Relaxed structures from a DFT study of interstitial H in amorphous In-Sn-Zn oxide (In:Sn:Zn = 4:1:1)

They can include metastable forms and reference structures, such as a clean host or a free molecule. Learned potentials proposed many of the starting structures, and made any amorphous part.

A periodic cell (HIn40O90Sn10Zn10, charge -1), relaxed in HSE06:
151
Lattice="12.4698 0 0 0 12.4698 0 0 0 12.4698" pbc="T T T"
O 9.573 8.268 0.112
O 12.158 9.533 0.15
In 5.883 1.403 0.336
O 3.638 1.019 0.382
In 3.867 6.28 0.364
O 1.763 7.073 0.367
O 7.47 6.762 0.617
In 10.081 6.25 0.702
O 12.209 5.052 0.861
O 9.545 11.252 0.885
Zn 1.757 0.006 1.001
O 5.191 4.617 0.969
O 10.37 2.345 1.329
O 5.257 11.363 1.32
O 7.535 0.576 1.438
In 12.458 2.98 1.406
Sn 7.327 11.065 1.363
O 7.752 3.442 1.549
Sn 4.525 9.427 1.539
In 10.617 9.424 1.49
O 2.203 3.362 1.639
O 6.59 9.167 1.569
O 2.537 9.685 1.721
O 0.045 0.719 1.991
O 4.767 7.347 2.042
In 10.457 0.234 2.106
In 0.632 6.533 2.088
O 11.3 7.55 2.183
O 5.421 1.913 2.347
Sn 7.052 7.434 2.465
Zn 4.328 0.269 2.572
Sn 6.073 3.839 2.638
O 9.701 5.419 2.647
O 2.502 12.245 2.784
In 9.194 3.348 3.062
O 2.261 5.926 3.198
O 8.814 8.208 3.219
O 10.682 10.634 3.174
O 6.785 5.667 3.428
O 7.553 11.066 3.406
O 0.502 3.139 3.54
Sn 2.495 3.837 3.523
O 4.379 9.818 3.573
In 7.216 0.863 3.678
O 9.467 1.032 3.692
O 4.431 4.383 3.741
In 2.393 10.277 3.784
In 1.007 0.941 3.859
In 4.396 6.604 3.949
Sn 10.27 6.898 3.89
O 0.935 8.771 4.113
O 7.246 3.002 4.158
O 12.121 6.031 4.168
O 6.323 8.004 4.385
O 5.307 12.439 4.437
O 2.756 1.964 4.558
In 9.06 10.119 4.634
Zn 11.833 4.191 4.698
In 11.934 10.056 4.779
In 5.925 10.201 4.809
O 0.916 11.481 4.753
O 10.154 3.35 4.868
In 1.331 6.909 5.113
O 3.204 7.726 5.214
O 10.608 8.478 5.224
O 2.354 4.54 5.475
In 7.213 6.285 5.516
O 9.372 6.194 5.601
O 7.833 0.859 5.737
In 10.104 1.157 5.834
O 12.434 1.287 5.815
O 10.498 11.226 5.83
Sn 4.159 0.795 5.912
Zn 4.319 4.2 5.887
O 5.089 5.962 5.924
O 7.543 10.378 6.073
O 3.147 11.422 6.139
O 5.105 2.525 6.222
In 1.372 2.947 6.442
In 7.209 2.73 6.502
O 12.151 4.101 6.658
Zn 9.96 4.393 6.687
In 1.192 12.207 6.777
O 7.319 4.716 6.982
O 0.378 7.05 6.958
In 4.286 7.706 6.952
O 2.537 1.367 7.107
In 10.477 7.502 7.185
O 5.42 9.467 7.157
O 9.356 2.657 7.252
O 7.085 7.246 7.437
In 7.318 12.207 7.383
O 5.193 12.294 7.428
O 9.221 9.091 7.703
O 2.867 9.046 7.802
O 0.247 10.783 7.84
O 9.541 0.067 7.875
Sn 3.964 10.742 8.016
In 10.579 10.711 8.025
Sn 7.29 9.102 8.143
In 0.336 5.286 8.234
O 10.488 5.667 8.186
O 2.064 3.899 8.36
O 7.037 1.701 8.465
In 1.081 8.408 8.53
Sn 6.447 5.65 8.583
O 4.651 6.743 8.726
O 11.469 8.544 8.756
Zn 2.365 1.927 8.977
O 5.208 4.131 9.04
O 7.504 10.917 8.969
In 9.013 1.653 9.116
O 2.666 11.923 9.066
O 0.547 1.095 9.238
O 1.611 6.497 9.513
In 3.438 5.154 9.568
Zn 5.713 2.316 9.818
O 4.617 10.298 9.904
In 0.732 11.473 9.937
O 7.787 5.451 9.995
O 6.892 8.383 10.021
O 12.215 4.475 10.091
O 11.126 11.198 10.119
In 9.971 5.162 10.151
O 10.079 2.975 10.296
O 3.648 2.06 10.353
In 12.084 2.458 10.381
O 1.022 9.351 10.373
Zn 4.995 8.189 10.506
H 9.447 9.524 10.498
Zn 6.304 11.053 10.483
In 11.228 8.801 10.86
In 3.676 12.345 10.939
O 5.692 0.362 10.988
O 8.882 0.831 11.092
O 5.107 6.232 11.193
O 11.217 6.684 11.222
In 9.329 11.326 11.202
In 0.708 5.79 11.438
O 6.758 2.913 11.54
O 2.681 4.805 11.526
Zn 7.797 8.373 11.781
O 1.892 11.541 11.799
O 7.481 10.475 11.915
In 6.796 5.07 11.96
O 0.755 2.253 12.063
O 9.18 4.747 12.069
In 2.833 2.833 12.199
O 3.989 8.667 12.183
In 8.854 2.632 12.277
In 1.79 9.274 12.304

A periodic cell (HIn40O90Sn10Zn10, charge -1), relaxed in r2SCAN:
151
Lattice="12.4698 0 0 0 12.4698 0 0 0 12.4698" pbc="T T T"
O 12.226 9.424 0.212
In 5.792 1.419 0.345
O 3.598 0.978 0.371
In 3.836 6.221 0.404
O 1.772 7.118 0.389
In 10.113 5.917 0.861
O 8.003 6.674 0.883
O 9.479 11.302 0.939
O 5.289 4.707 1.035
O 12.245 5.089 1
Zn 1.798 12.434 1.024
In 10.523 9.421 1.341
O 5.275 11.441 1.305
O 7.55 0.691 1.373
O 10.388 2.324 1.364
Sn 7.339 11.163 1.354
In 0.001 2.988 1.474
Sn 4.6 9.459 1.467
O 7.78 3.461 1.623
O 6.68 9.247 1.626
O 2.227 3.29 1.653
O 2.604 9.738 1.668
O 0.086 0.697 2.027
O 4.86 7.381 1.983
In 10.508 0.219 2.141
O 11.077 7.523 2.065
In 0.637 6.847 2.166
O 5.408 1.916 2.404
Sn 7.104 7.479 2.49
Zn 4.335 0.249 2.635
Sn 6.103 3.857 2.696
O 2.518 12.22 2.825
O 9.807 5.262 2.853
In 9.214 3.234 3.138
O 2.33 5.964 3.126
O 10.711 10.586 3.09
O 8.83 8.278 3.319
O 7.532 11.154 3.426
Sn 2.508 3.874 3.504
O 6.801 5.701 3.472
O 4.429 9.846 3.507
O 0.529 3.139 3.597
In 7.18 0.886 3.704
O 9.44 0.999 3.698
O 4.445 4.4 3.767
O 0.9 8.586 3.797
In 2.423 10.169 3.753
In 1.04 0.884 3.902
In 4.411 6.679 3.918
Sn 10.266 6.899 3.931
O 12.156 6.076 4.124
O 7.253 3.024 4.234
O 6.317 8.044 4.397
O 5.297 12.446 4.48
O 2.762 1.996 4.593
Zn 11.809 4.248 4.647
In 9.061 10.162 4.565
In 11.957 9.954 4.663
In 5.9 10.225 4.849
O 0.954 11.332 4.774
O 10.235 3.241 4.923
In 1.419 6.799 5.123
O 3.193 7.877 5.164
O 10.682 8.439 5.266
O 2.337 4.625 5.464
In 7.21 6.278 5.519
O 9.397 6.164 5.646
O 7.822 0.872 5.749
O 10.511 11.21 5.735
In 10.121 1.164 5.844
O 12.46 1.215 5.816
Sn 4.134 0.851 5.932
Zn 4.315 4.244 5.904
O 5.032 6.011 5.894
O 7.593 10.373 6.111
O 3.152 11.451 6.121
O 5.093 2.576 6.246
In 1.359 2.965 6.397
In 7.206 2.766 6.533
O 12.155 4.14 6.631
Zn 10.015 4.367 6.702
In 1.195 12.147 6.828
O 0.448 7.017 6.941
In 4.306 7.743 6.94
O 7.283 4.755 7.016
O 5.378 9.573 7.046
O 2.497 1.391 7.124
In 10.512 7.44 7.198
O 9.312 2.693 7.262
O 7.028 7.294 7.357
In 7.29 12.277 7.405
O 5.17 12.367 7.468
O 9.63 0.136 7.81
O 9.298 9.048 7.77
O 2.885 9.058 7.808
O 0.169 10.694 7.839
In 10.524 10.737 7.905
Sn 7.314 9.189 7.965
Sn 3.923 10.795 7.993
O 10.497 5.607 8.212
In 0.328 5.281 8.287
O 2.027 3.897 8.37
O 7.045 1.716 8.492
In 1.123 8.362 8.526
Sn 6.43 5.699 8.611
O 4.63 6.744 8.722
O 11.535 8.239 8.846
O 2.487 11.919 8.947
Zn 2.218 1.935 8.975
O 5.219 4.113 9.037
O 7.644 10.982 8.966
In 9.034 1.661 9.115
O 0.395 1.054 9.268
In 3.446 5.138 9.631
O 1.614 6.487 9.592
Zn 5.717 2.342 9.849
O 6.817 8.526 9.773
O 4.552 10.572 9.909
In 0.621 11.451 9.934
O 7.776 5.598 10.052
O 10.972 10.884 10.086
O 12.195 4.504 10.172
In 9.936 5.187 10.188
O 3.521 2.054 10.325
O 10.037 3.025 10.251
In 12.001 2.469 10.441
O 1.026 9.367 10.351
Zn 6.298 11.21 10.357
Zn 5.163 8.033 10.654
In 11.364 8.725 10.841
O 5.663 0.51 10.914
In 3.627 12.361 10.858
O 9.037 0.799 11.081
O 5.033 6.066 11.174
In 9.279 11.243 11.233
O 11.078 6.654 11.441
In 0.672 5.783 11.544
O 6.74 2.945 11.591
O 2.629 4.783 11.602
Zn 7.684 8.537 11.623
O 1.823 11.571 11.771
O 9.525 9.073 11.862
O 7.358 10.651 11.859
In 6.896 5.127 12.048
O 0.686 2.234 12.103
O 9.137 4.6 12.076
H 6.343 7.837 12.078
O 3.984 8.708 12.112
In 2.754 2.782 12.178
In 1.855 9.301 12.259
In 8.776 2.503 12.353

A periodic cell (HIn40O90Sn10Zn10, charge -1), relaxed in HSE06:
151
Lattice="12.4698 0 0 0 12.4698 0 0 0 12.4698" pbc="T T T"
O 12.246 9.408 0.197
O 3.608 0.985 0.379
In 5.807 1.442 0.352
In 3.838 6.193 0.413
O 1.784 7.102 0.399
In 10.113 5.922 0.87
O 8.009 6.628 0.935
O 5.323 4.725 1.037
O 12.242 5.097 0.997
O 9.49 11.311 0.968
Zn 1.786 12.422 1.013
In 10.566 9.428 1.334
O 5.269 11.404 1.319
O 7.518 0.661 1.401
O 10.386 2.326 1.376
Sn 7.321 11.146 1.359
In 12.461 3 1.485
Sn 4.593 9.444 1.484
O 7.793 3.443 1.638
O 6.675 9.229 1.634
O 2.602 9.743 1.649
O 2.22 3.308 1.651
O 0.068 0.69 2.043
O 4.838 7.371 1.988
O 11.072 7.525 2.076
In 10.502 0.227 2.162
In 0.631 6.83 2.167
O 5.404 1.941 2.385
Sn 7.106 7.467 2.504
Zn 4.324 0.266 2.606
Sn 6.113 3.865 2.695
O 2.505 12.218 2.811
O 9.841 5.251 2.859
In 9.209 3.238 3.148
O 2.307 5.954 3.142
O 10.703 10.556 3.094
O 8.815 8.244 3.378
O 7.525 11.138 3.422
Sn 2.508 3.867 3.501
O 6.813 5.693 3.486
O 4.394 9.824 3.521
O 0.535 3.136 3.587
In 7.172 0.878 3.698
O 9.436 0.993 3.709
O 4.439 4.408 3.739
In 2.392 10.183 3.71
O 0.902 8.591 3.799
In 1.041 0.88 3.897
In 4.398 6.684 3.922
Sn 10.264 6.885 3.946
O 12.153 6.076 4.132
O 7.247 3.008 4.224
O 6.294 8.036 4.382
O 5.287 12.447 4.462
O 2.77 1.977 4.563
Zn 11.819 4.239 4.647
In 9.046 10.149 4.557
In 11.945 9.941 4.666
In 5.884 10.213 4.831
O 0.939 11.323 4.759
O 10.241 3.235 4.915
In 1.403 6.804 5.123
O 3.182 7.834 5.191
O 10.724 8.395 5.283
O 2.337 4.588 5.451
In 7.197 6.284 5.528
O 7.812 0.874 5.743
O 9.382 6.161 5.654
O 10.49 11.161 5.731
In 10.107 1.184 5.84
O 12.461 1.213 5.798
Sn 4.124 0.85 5.911
Zn 4.322 4.242 5.87
O 5.035 6.014 5.876
O 7.57 10.352 6.086
O 3.138 11.465 6.125
O 5.089 2.566 6.231
In 1.354 2.965 6.4
In 7.193 2.761 6.529
O 12.158 4.135 6.64
Zn 10.022 4.374 6.707
In 1.192 12.148 6.805
In 4.301 7.737 6.948
O 7.24 4.747 7.012
O 0.495 6.992 6.967
O 5.362 9.568 7.04
O 2.486 1.397 7.098
O 9.288 2.705 7.245
In 10.505 7.453 7.214
O 7.024 7.291 7.369
In 7.266 12.281 7.376
O 5.16 12.364 7.43
O 9.652 0.155 7.788
O 2.893 9.059 7.833
O 9.286 9.056 7.777
O 0.143 10.752 7.841
Sn 7.298 9.195 7.943
In 10.511 10.747 7.905
Sn 3.914 10.807 7.986
O 10.505 5.627 8.22
In 0.339 5.27 8.293
O 2.027 3.896 8.372
O 7.061 1.702 8.486
In 1.148 8.329 8.55
Sn 6.421 5.68 8.61
O 4.621 6.678 8.683
O 11.553 8.27 8.83
O 7.619 10.992 8.911
O 2.479 11.931 8.927
Zn 2.211 1.914 8.963
In 9.045 1.661 9.096
O 5.231 4.101 9.09
O 0.386 1.067 9.307
In 3.447 5.118 9.639
O 1.615 6.473 9.612
O 6.79 8.579 9.754
Zn 5.754 2.34 9.867
O 4.557 10.647 9.892
In 0.626 11.455 9.914
O 7.768 5.609 10.047
O 10.969 10.896 10.092
O 10.045 3.042 10.204
O 12.202 4.511 10.178
In 9.941 5.197 10.187
O 3.479 2.036 10.344
O 1.031 9.37 10.347
Zn 6.319 11.241 10.346
In 11.996 2.486 10.449
Zn 5.21 8.025 10.723
In 11.371 8.732 10.829
O 5.666 0.537 10.935
In 3.63 12.376 10.858
O 9.075 0.834 11.086
O 5.023 6.077 11.185
In 9.331 11.289 11.29
O 11.081 6.662 11.436
In 0.678 5.781 11.55
O 6.766 2.959 11.615
O 2.637 4.767 11.604
Zn 7.712 8.603 11.562
O 1.829 11.576 11.752
O 9.557 9.101 11.873
O 7.395 10.691 11.855
In 6.905 5.152 12.048
O 0.656 2.257 12.12
O 9.155 4.611 12.069
H 6.436 7.806 12.087
O 4 8.738 12.123
In 2.724 2.765 12.184
In 1.871 9.295 12.245
In 8.791 2.533 12.356

A periodic cell (HIn40O90Sn10Zn10, charge -1), relaxed in r2SCAN:
151
Lattice="12.4698 0 0 0 12.4698 0 0 0 12.4698" pbc="T T T"
O 1.959 7.033 0.25
In 6.809 1.201 0.266
O 0.072 8.933 0.426
O 10.92 11.738 0.406
O 3.378 0.937 0.582
O 5.026 3.996 0.578
In 3.638 5.714 0.601
O 8.522 7.448 0.736
O 12.231 5.12 0.796
In 10.34 6.08 0.83
Zn 1.62 0.029 1.055
O 10.502 2.52 1.357
In 0.127 3.144 1.362
O 7.778 3.087 1.416
H 8.744 8.192 1.359
In 10.918 9.807 1.429
O 2.367 3.927 1.46
O 5.249 11.127 1.461
O 7.996 0.079 1.569
O 6.447 8.748 1.603
Sn 4.483 9.235 1.582
Sn 7.307 10.629 1.645
Sn 6.716 6.693 1.711
O 2.481 9.329 1.84
O 4.502 7.109 1.937
O 0.258 1.037 2.023
In 10.644 0.366 2.107
O 5.715 1.554 2.102
In 0.841 7.628 2.088
O 11.066 7.682 2.203
Zn 4.281 0.218 2.338
O 9.006 9.74 2.301
Sn 5.984 3.549 2.389
O 9.555 5.373 2.709
O 2.511 12.04 2.832
O 11.505 11.051 3.01
In 9.184 3.28 3.061
O 2.176 6.225 3.204
O 0.573 3.291 3.482
Sn 2.449 4.067 3.462
O 4.443 4.194 3.512
In 7.245 0.749 3.617
O 9.448 1.076 3.639
O 4.435 9.306 3.729
O 7.125 10.994 3.676
In 1.031 0.836 3.932
Sn 10.155 6.915 3.923
O 7.187 3.07 4.021
In 4.065 7.122 3.964
O 0.89 8.738 4.046
In 2.438 10.238 3.984
O 8.201 7.752 4.094
O 11.977 6.068 4.194
O 5.16 0.181 4.34
O 2.671 2.037 4.562
Zn 11.774 4.225 4.611
In 8.733 9.866 4.606
O 10.161 3.281 4.886
O 5.553 6.142 4.916
In 11.849 10.195 4.892
O 1.032 11.492 5.019
In 1.21 6.799 5.144
In 5.492 10.612 5.081
O 10.545 8.548 5.157
O 2.377 4.682 5.403
In 7.442 6.436 5.584
O 10.09 11.243 5.615
O 7.718 0.86 5.697
Zn 4.558 4.539 5.665
O 9.53 6.055 5.749
O 3.048 7.635 5.668
Sn 4.098 0.999 5.823
In 10.013 1.126 5.788
O 12.304 1.276 5.833
O 3.513 11.034 5.831
O 5.044 2.709 6.199
O 7.261 10.296 6.216
In 7.158 2.752 6.431
In 1.449 3.001 6.357
O 12.197 4.12 6.593
Zn 10.047 4.311 6.705
O 7.156 4.738 6.887
O 0.201 7.075 6.929
O 2.47 1.269 7.038
In 0.849 12.24 6.995
In 10.479 7.447 7.146
O 12.312 10.382 7.221
O 9.233 2.679 7.259
O 5.055 12.374 7.333
O 4.376 5.443 7.422
O 6.751 7.275 7.421
In 4.154 7.588 7.435
In 7.228 12.237 7.41
O 5.245 9.418 7.481
O 9.1 8.963 7.659
O 9.494 0.125 7.84
In 10.318 10.671 7.898
Sn 3.813 10.789 7.985
O 2.8 9.028 8.087
Sn 7.167 9.136 8.127
In 0.24 5.303 8.233
O 10.496 5.596 8.215
In 0.88 8.545 8.349
O 6.951 1.681 8.446
O 1.9 3.674 8.418
Sn 6.232 5.555 8.491
O 2.107 11.682 8.623
O 11.339 8.353 8.847
Zn 2.351 1.74 8.943
O 7.534 10.948 9.002
O 0.416 1.014 9.218
In 8.934 1.693 9.153
In 3.308 5.071 9.314
O 1.568 6.5 9.398
O 4.729 6.826 9.437
O 5.306 4.146 9.72
O 7.753 5.526 9.796
Zn 5.69 2.098 9.89
O 4.47 10.869 9.905
O 11.019 11.04 9.928
O 12.183 4.579 10.148
O 6.897 8.605 10.115
In 0.589 11.535 10.145
In 9.909 5.28 10.158
O 3.632 1.781 10.331
In 12.212 2.568 10.342
O 10.147 3.008 10.251
O 0.937 9.409 10.332
Zn 6.335 10.985 10.548
Zn 5.224 7.943 10.912
In 11.462 8.72 10.869
O 5.815 0.366 11.174
O 8.855 0.861 11.173
O 7.148 2.757 11.285
O 2.768 4.744 11.343
O 11.113 6.71 11.343
In 3.789 12.295 11.274
In 9.508 11.421 11.411
In 6.638 4.727 11.467
In 0.753 5.816 11.468
Zn 8.074 8.632 11.602
O 9.844 9.369 11.896
O 1.852 11.479 11.855
O 0.898 2.339 12.016
O 9.053 4.896 12.068
O 4.12 9.028 12.065
In 2.029 9.246 12.133
O 7.54 10.578 12.068
In 3.047 2.805 12.198
In 9.195 2.8 12.194
O 5.841 6.49 12.23

A periodic cell (HIn40O90Sn10Zn10, charge -1), relaxed in HSE06:
151
Lattice="12.4698 0 0 0 12.4698 0 0 0 12.4698" pbc="T T T"
In 6.783 1.207 0.283
O 1.927 7.021 0.258
O 0.067 8.954 0.436
O 10.881 11.74 0.444
O 3.363 0.947 0.568
O 5.033 4.025 0.599
In 3.607 5.707 0.622
O 8.536 7.453 0.732
O 12.201 5.073 0.766
In 10.343 6.071 0.839
Zn 1.612 0.034 1.05
O 10.482 2.503 1.362
In 0.098 3.132 1.385
O 7.768 3.099 1.425
H 8.745 8.189 1.361
In 10.899 9.802 1.431
O 2.378 3.953 1.461
O 5.244 11.107 1.465
O 7.947 0.084 1.578
O 6.441 8.747 1.581
Sn 4.48 9.224 1.566
Sn 7.297 10.629 1.642
Sn 6.713 6.694 1.678
O 2.484 9.33 1.825
O 4.49 7.109 1.921
In 10.647 0.359 2.14
O 0.248 1.032 2.054
O 5.696 1.561 2.103
In 0.856 7.672 2.09
O 11.082 7.671 2.213
Zn 4.275 0.207 2.324
O 8.989 9.742 2.292
Sn 5.973 3.542 2.39
O 9.581 5.375 2.726
O 2.506 12.03 2.826
O 11.484 11.029 3.015
In 9.17 3.287 3.064
O 2.18 6.242 3.208
O 0.595 3.309 3.472
Sn 2.448 4.106 3.454
O 4.44 4.194 3.506
In 7.236 0.751 3.619
O 9.432 1.074 3.641
O 4.432 9.3 3.707
O 7.119 10.997 3.672
In 1.055 0.828 3.938
Sn 10.173 6.916 3.94
O 7.176 3.063 4.005
In 4.085 7.126 3.955
O 0.907 8.745 4.043
In 2.447 10.235 3.983
O 8.239 7.765 4.13
O 11.983 6.069 4.231
O 5.141 0.184 4.348
O 2.673 2.028 4.574
Zn 11.787 4.217 4.621
In 8.722 9.864 4.605
O 10.166 3.274 4.872
O 5.575 6.156 4.901
In 11.839 10.202 4.896
O 1.039 11.48 5.003
In 1.214 6.826 5.144
In 5.483 10.62 5.055
O 10.577 8.537 5.172
O 2.385 4.676 5.391
In 7.453 6.445 5.591
O 10.064 11.231 5.592
O 7.7 0.872 5.697
Zn 4.573 4.556 5.664
O 3.068 7.601 5.661
Sn 4.107 1.028 5.825
In 10.003 1.127 5.777
O 12.301 1.25 5.817
O 9.535 6.062 5.765
O 3.523 10.959 5.829
O 5.058 2.717 6.199
O 7.227 10.283 6.207
In 1.478 3.007 6.348
In 7.162 2.752 6.456
O 12.215 4.09 6.605
Zn 10.059 4.31 6.706
O 7.143 4.739 6.883
O 0.22 7.057 6.943
O 2.475 1.269 7.036
In 0.857 12.23 6.964
In 10.493 7.453 7.156
O 12.285 10.405 7.198
O 9.232 2.676 7.253
O 5.039 12.363 7.298
O 4.394 5.461 7.426
O 6.786 7.274 7.431
In 4.153 7.589 7.435
In 7.21 12.232 7.389
O 5.245 9.394 7.537
O 9.108 8.977 7.673
O 9.489 0.124 7.815
In 10.318 10.682 7.894
Sn 3.808 10.773 7.97
O 2.791 9.014 8.078
Sn 7.172 9.138 8.131
In 0.25 5.281 8.235
O 10.515 5.601 8.229
O 6.961 1.668 8.45
O 1.942 3.704 8.39
In 0.895 8.501 8.378
Sn 6.241 5.565 8.489
O 2.085 11.652 8.577
O 11.355 8.361 8.849
Zn 2.34 1.779 8.941
O 7.51 10.958 8.975
In 8.948 1.675 9.138
O 0.45 1.032 9.274
In 3.323 5.084 9.319
O 1.563 6.483 9.407
O 4.738 6.822 9.432
O 5.316 4.157 9.711
O 7.756 5.505 9.793
Zn 5.702 2.103 9.9
O 4.453 10.915 9.885
O 11.024 11.077 9.917
O 12.204 4.548 10.141
O 6.906 8.624 10.113
In 0.599 11.522 10.113
In 9.918 5.265 10.161
O 3.621 1.8 10.339
O 10.142 2.995 10.254
O 0.929 9.4 10.341
In 12.188 2.55 10.391
Zn 6.334 11.01 10.539
Zn 5.236 7.942 10.906
In 11.466 8.701 10.873
O 5.798 0.373 11.195
O 8.866 0.864 11.153
O 7.131 2.757 11.317
O 2.777 4.746 11.346
O 11.123 6.698 11.344
In 3.771 12.321 11.256
In 9.525 11.435 11.416
In 6.628 4.726 11.455
In 0.744 5.791 11.474
Zn 8.082 8.655 11.608
O 1.847 11.485 11.833
O 9.861 9.385 11.872
O 0.882 2.348 12.053
O 9.078 4.884 12.064
O 4.1 9.015 12.059
In 2.019 9.252 12.134
O 7.553 10.597 12.07
In 3.019 2.812 12.204
In 9.178 2.794 12.198
O 5.867 6.492 12.215

A periodic cell (In40O90Sn10Zn10), relaxed in r2SCAN:
150
Lattice="12.4698 0 0 0 12.4698 0 0 0 12.4698" pbc="T T T"
O 7.425 2.96 0.076
In 6.804 1.004 0.167
O 2.092 7.01 0.241
In 3.882 5.839 0.355
O 10.888 11.739 0.421
O 8.322 7.012 0.451
O 0.081 8.799 0.492
O 3.356 0.883 0.551
O 4.733 3.904 0.567
In 10.329 6.146 0.783
O 12.354 5.339 0.949
Zn 1.596 0.025 1.059
In 0.114 3.188 1.401
O 6.59 8.889 1.43
O 5.323 11.183 1.427
O 10.463 2.521 1.466
In 10.922 9.762 1.455
O 8.096 0.187 1.583
O 2.201 3.653 1.561
Sn 4.578 9.272 1.559
Sn 7.399 10.739 1.662
O 6.972 5.041 1.786
O 2.601 9.327 1.858
O 0.236 1.043 2.019
O 5.735 1.515 1.981
Sn 6.986 6.999 1.967
O 4.836 7.109 2.014
In 0.705 7.266 2.034
In 10.658 0.313 2.171
O 10.938 7.691 2.187
Zn 4.265 0.216 2.303
Sn 5.776 3.51 2.261
O 9.058 9.926 2.46
O 9.713 5.287 2.67
O 2.504 12.029 2.826
O 11.589 11.022 2.999
In 9.256 3.296 3.112
O 2.212 6.171 3.201
Sn 2.405 3.995 3.496
In 7.219 0.823 3.623
O 7.253 2.987 3.616
O 0.48 3.279 3.574
O 4.4 4.117 3.565
O 9.494 1.075 3.704
O 7.966 7.346 3.729
O 4.522 9.299 3.704
O 7.109 11.103 3.674
In 1.021 0.798 3.924
Sn 10.089 6.894 3.867
In 4.07 7.109 3.939
In 2.441 10.193 3.922
O 0.877 8.691 4.02
O 11.972 6.145 4.154
O 5.135 0.208 4.298
O 2.643 2.016 4.553
Zn 11.745 4.306 4.64
In 8.804 10.166 4.614
O 5.517 6.094 4.947
In 11.89 10.111 4.865
O 10.127 3.342 4.964
O 10.315 8.6 5.031
O 1.047 11.452 5.018
In 1.234 6.806 5.138
In 5.493 10.625 5.055
O 2.319 4.64 5.444
In 7.376 6.335 5.649
O 10.232 11.313 5.636
O 7.689 0.914 5.718
Zn 4.493 4.5 5.689
O 9.459 6.13 5.708
O 3.074 7.625 5.655
Sn 4.082 0.985 5.792
In 10.046 1.157 5.812
O 3.536 11 5.817
O 12.313 1.268 5.858
O 5.067 2.677 6.184
O 7.277 10.296 6.172
In 1.354 2.944 6.365
O 12.153 4.148 6.607
In 7.122 2.698 6.671
Zn 10.002 4.318 6.733
O 0.143 7.128 6.878
O 2.458 1.225 6.988
O 7.184 4.691 7.013
In 0.838 12.182 6.988
In 10.446 7.472 7.128
O 12.333 10.314 7.232
O 9.252 2.649 7.297
O 5.057 12.372 7.331
O 4.351 5.385 7.439
In 7.226 12.194 7.394
O 6.833 7.19 7.528
In 4.144 7.516 7.458
O 5.278 9.352 7.481
O 9.101 8.985 7.638
O 9.493 0.064 7.811
In 10.356 10.641 7.923
Sn 3.837 10.742 7.964
O 2.812 8.995 8.088
In 0.217 5.357 8.191
O 10.447 5.615 8.172
Sn 7.179 9.086 8.168
In 0.885 8.523 8.374
O 6.987 1.623 8.546
O 1.731 3.513 8.507
O 2.144 11.663 8.625
Sn 6.24 5.471 8.664
Zn 2.348 1.5 8.889
O 11.326 8.33 8.858
O 7.542 10.924 8.981
O 0.346 0.886 9.136
In 9.037 1.602 9.122
In 3.285 4.917 9.276
O 1.612 6.474 9.303
O 4.746 6.762 9.435
O 5.245 3.954 9.607
Zn 5.466 2.025 9.732
O 4.482 10.842 9.899
O 7.8 5.345 9.958
O 10.997 10.98 9.967
In 12.445 2.641 10.125
O 12.166 4.653 10.13
In 10.01 5.215 10.132
O 10.306 2.857 10.181
O 6.918 8.658 10.178
In 0.592 11.483 10.157
O 3.509 1.713 10.332
O 0.924 9.364 10.378
Zn 6.337 10.949 10.515
Zn 5.223 7.949 10.87
In 11.422 8.721 10.888
O 5.782 0.453 11.011
O 8.727 0.846 11.134
O 2.707 4.723 11.304
O 11.146 6.711 11.327
In 3.764 12.246 11.271
In 9.503 11.397 11.42
In 0.81 5.834 11.461
Zn 8.029 8.574 11.76
O 1.82 11.437 11.875
O 0.801 2.418 11.982
In 7.209 5.009 11.994
O 9.814 9.33 11.999
In 9.465 2.586 12.13
O 9.411 4.675 12.062
O 5.727 6.469 12.091
O 4.144 9.037 12.065
O 7.556 10.726 12.066
In 2.99 2.802 12.239
In 2.024 9.212 12.224
